NaCl-type LaS by BEEF-vdW (remark: the same as without the splitting, since it is a metal in BEEF-vdW) → frequency of the highest optical mode at Γ with LO–TO splitting 248 cm-1